Computed values

r²SCAN shifted to the HSE06 gap run on hexacyanocobaltic acid in P3̄1m finished: refractive index at long wavelengths = 1.69, electronic permittivity = 2.87, refractive index at 589 nm = 1.71, birefringence at long wavelengths = 0.057, birefringence at 589 nm = 0.059, Abbe number = 50
r²SCAN+rVV10 shifted to the HSE06 gap run on HfTe₄Cl₆ in P1̄ finished: refractive index at long wavelengths = 2.61, electronic permittivity = 6.79, refractive index at 589 nm = 1.47, birefringence at long wavelengths = 0.890, birefringence at 589 nm = 1.289, onset of direct absorption at 1 per μm = 1.44 eV
r²SCAN shifted to the HSE06 gap run on K3PO3Se in P21/m finished: refractive index at long wavelengths = 1.71, electronic permittivity = 2.92, refractive index at 589 nm = 1.74, birefringence at long wavelengths = 0.113, birefringence at 589 nm = 0.128, Abbe number = 32
r²SCAN+rVV10 shifted to the HSE06 gap run on Rb₂NiCrS₄ in Fddd finished: refractive index at long wavelengths = 2.62, electronic permittivity = 6.85, refractive index at 589 nm = 2.89, birefringence at long wavelengths = 0.769, birefringence at 589 nm = 1.520, onset of direct absorption at 1 per μm = 1.27 eV
r²SCAN shifted to the HSE06 gap run on ordered SrMgGe₀.₅Si₀.₅ in P6̄m2 finished: refractive index at long wavelengths = 4.04, electronic permittivity = 16.3, refractive index at 589 nm = 3.47, birefringence at long wavelengths = 0.451, birefringence at 589 nm = 1.802, onset of direct absorption at 1 per μm = 0.74 eV
r²SCAN+rVV10 shifted to the HSE06 gap run on K4CdAsP in R3m finished: refractive index at long wavelengths = 2.30, electronic permittivity = 5.27, refractive index at 589 nm = 2.86, birefringence at long wavelengths = 0.590, birefringence at 589 nm = 0.990, onset of direct absorption at 1 per μm = 2.06 eV
r²SCAN+rVV10 shifted to the HSE06 gap run on C₁₅H₁₈N₂O₄S in P1̄ finished: refractive index at long wavelengths = 1.73, electronic permittivity = 2.98, refractive index at 589 nm = 1.77, birefringence at long wavelengths = 0.239, birefringence at 589 nm = 0.281, Abbe number = 21
r²SCAN+U shifted to the HSE06 gap run on Na₃Y₂MoO₆ in C2/m finished: refractive index at long wavelengths = 1.94, electronic permittivity = 3.78, refractive index at 589 nm = 1.99, birefringence at long wavelengths = 0.115, birefringence at 589 nm = 0.129, Abbe number = 26
r²SCAN+U shifted to the HSE06 gap run on MgVSi₂O₆ in C2/c finished: refractive index at long wavelengths = 1.70, electronic permittivity = 2.88, refractive index at 589 nm = 1.71, birefringence at long wavelengths = 0.033, birefringence at 589 nm = 0.035, Abbe number = 57
r²SCAN shifted to the HSE06 gap run on Li₃PtSc₃O₈ in R3̄m finished: refractive index at long wavelengths = 2.02, electronic permittivity = 4.08, refractive index at 589 nm = 2.06, birefringence at long wavelengths = 0.161, birefringence at 589 nm = 0.176, Abbe number = 33
r²SCAN shifted to the HSE06 gap run on KScCr2O8 in P-3m1 finished: refractive index at long wavelengths = 1.98, electronic permittivity = 3.91, refractive index at 589 nm = 2.07, birefringence at long wavelengths = 0.021, birefringence at 589 nm = 0.013, Abbe number = 15
r²SCAN+rVV10 shifted to the HSE06 gap run on C₁₅H₁₂CoN₆O₃ in P1̄ finished: refractive index at long wavelengths = 1.72, electronic permittivity = 2.97, refractive index at 589 nm = 1.76, birefringence at long wavelengths = 0.383, birefringence at 589 nm = 0.427, Abbe number = 22
r²SCAN+U+rVV10 shifted to the HSE06 gap run on cobalt dioxide in C2/m finished: refractive index at long wavelengths = 2.83, electronic permittivity = 8.04, refractive index at 589 nm = 3.18, birefringence at long wavelengths = 0.696, birefringence at 589 nm = 0.882, onset of direct absorption at 1 per μm = 2.83 eV
r²SCAN+rVV10 shifted to the HSE06 gap run on SrMg₅Bi₄ in P3̄m1 finished: refractive index at long wavelengths = 3.58, electronic permittivity = 12.8, refractive index at 589 nm = 4.42, birefringence at long wavelengths = 0.142, birefringence at 589 nm = 0.110, onset of direct absorption at 1 per μm = 0.91 eV
r²SCAN+rVV10 shifted to the HSE06 gap run on C₁₀H₈I₃N₂Sb in P1̄ finished: refractive index at long wavelengths = 2.15, electronic permittivity = 4.61, refractive index at 589 nm = 2.33, birefringence at long wavelengths = 0.208, birefringence at 589 nm = 0.319, onset of direct absorption at 1 per μm = 2.43 eV
r²SCAN+rVV10 shifted to the HSE06 gap run on Rb₂AgSrCl₅ in Cmc2₁ finished: refractive index at long wavelengths = 1.67, electronic permittivity = 2.80, refractive index at 589 nm = 1.70, birefringence at long wavelengths = 0.014, birefringence at 589 nm = 0.016, Abbe number = 43
r²SCAN shifted to the HSE06 gap run on Zn₄B₆O₁₃ in I4̄3m finished: refractive index at long wavelengths = 1.71, electronic permittivity = 2.92, refractive index at 589 nm = 1.72, Abbe number = 68, onset of direct absorption at 1 per μm = 5.92 eV, theoretical onset above band gap = 0.44 eV; vs measured: refractive index 1.7464 (at 589 nm)
r²SCAN shifted to the HSE06 gap run on K₂CrO₃(SO₄) in P2₁/c finished: refractive index at long wavelengths = 1.72, electronic permittivity = 2.98, refractive index at 589 nm = 1.77, birefringence at long wavelengths = 0.062, birefringence at 589 nm = 0.065, Abbe number = 24
r²SCAN shifted to the HSE06 gap run on Rb₃AmO₄ in P2/c finished: refractive index at long wavelengths = 1.99, electronic permittivity = 3.96, refractive index at 589 nm = 2.42, birefringence at long wavelengths = 0.289, birefringence at 589 nm = 1.019, onset of direct absorption at 1 per μm = 2.21 eV
r²SCAN+rVV10 shifted to the HSE06 gap run on Bi₃ScS₆ in P2₁/m finished: refractive index at long wavelengths = 3.26, electronic permittivity = 10.6, refractive index at 589 nm = 3.87, birefringence at long wavelengths = 0.102, birefringence at 589 nm = 0.312, onset of direct absorption at 1 per μm = 1.96 eV
r²SCAN+rVV10 shifted to the HSE06 gap run on Cs2MnP2Se6 in P21/c finished: refractive index at long wavelengths = 2.27, electronic permittivity = 5.16, refractive index at 589 nm = 2.40, birefringence at long wavelengths = 0.224, birefringence at 589 nm = 0.270, onset of direct absorption at 1 per μm = 2.80 eV
r²SCAN+rVV10 shifted to the HSE06 gap run on Cs3Dy2YS6 in C2/m finished: refractive index at long wavelengths = 2.17, electronic permittivity = 4.72, refractive index at 589 nm = 2.27, birefringence at long wavelengths = 0.053, birefringence at 589 nm = 0.067, Abbe number = 16
r²SCAN shifted to the HSE06 gap run on Ba₃Sr₃PuO₈ in R3̄m finished: refractive index at long wavelengths = 1.82, electronic permittivity = 3.32, refractive index at 589 nm = 1.85, birefringence at long wavelengths = 0.040, birefringence at 589 nm = 0.050, Abbe number = 33
r²SCAN+rVV10 shifted to the HSE06 gap run on TlInSnCl₆ in P312 finished: refractive index at long wavelengths = 1.92, electronic permittivity = 3.67, refractive index at 589 nm = 1.98, birefringence at long wavelengths = 0.037, birefringence at 589 nm = 0.038, Abbe number = 20
r²SCAN shifted to the HSE06 gap run on K₃PaO₄ in P2/c finished: refractive index at long wavelengths = 1.74, electronic permittivity = 3.02, refractive index at 589 nm = 1.76, birefringence at long wavelengths = 0.059, birefringence at 589 nm = 0.064, Abbe number = 42
r²SCAN shifted to the HSE06 gap run on tetragonal Ruddlesden-Popper Sr₃Hf₂O₇ finished: refractive index at long wavelengths = 1.91, electronic permittivity = 3.66, refractive index at 589 nm = 1.94, birefringence at long wavelengths = 0.021, birefringence at 589 nm = 0.022, Abbe number = 43
r²SCAN+U+rVV10 shifted to the HSE06 gap run on PbFeCl5 in C2/c finished: refractive index at long wavelengths = 1.92, electronic permittivity = 3.69, refractive index at 589 nm = 2.09, birefringence at long wavelengths = 0.104, birefringence at 589 nm = 0.152, onset of direct absorption at 1 per μm = 1.99 eV
r²SCAN shifted to the HSE06 gap+SOC run on lithium iodide in P6₃mc finished: refractive index at long wavelengths = 1.81, electronic permittivity = 3.26, refractive index at 589 nm = 1.85, birefringence at long wavelengths = 0.006, birefringence at 589 nm = 0.007, Abbe number = 28; vs measured: LiI (Fm-3m): refractive index 1.95 (Eu-activated); LiI (phase not stated): electronic permittivity 3.8 (4 K)
r²SCAN+U shifted to the HSE06 gap run on BaNi₂In₈O₁₅ in Cmc2₁ finished: refractive index at long wavelengths = 2.00, electronic permittivity = 4.02, refractive index at 589 nm = 2.06, birefringence at long wavelengths = 0.020, birefringence at 589 nm = 0.021, Abbe number = 24
r²SCAN shifted to the HSE06 gap run on Li₃ReH₈ in I4̄2m finished: refractive index at long wavelengths = 2.01, electronic permittivity = 4.02, refractive index at 589 nm = 2.05, birefringence at long wavelengths = 0.035, birefringence at 589 nm = 0.035, Abbe number = 32
r²SCAN shifted to the HSE06 gap run on Li5SbS3I2 in Pnnm finished: refractive index at long wavelengths = 2.07, electronic permittivity = 4.27, refractive index at 589 nm = 2.15, birefringence at long wavelengths = 0.074, birefringence at 589 nm = 0.089, Abbe number = 17
r²SCAN shifted to the HSE06 gap run on NpNF in Pmmn finished: refractive index at long wavelengths = 2.69, electronic permittivity = 7.22, refractive index at 589 nm = 3.22, birefringence at long wavelengths = 0.484, birefringence at 589 nm = 0.793, onset of direct absorption at 1 per μm = 1.87 eV